InScZnO4 (No. 160), (11-20)-oriented surface, film 3.4 angstroms in thickness by DFT (PBE) (remark: doubtful: it includes the strain energy of another functional's geometry) -> γ_surf 0.94 J m-2
BAlN2 (No. 156), (11-20)-oriented surface, film 8.6 angstroms in thickness by PBE+D3(BJ) (remark: doubtful: it includes the strain energy of another functional's geometry) -> γ_surf 1.39 J m-2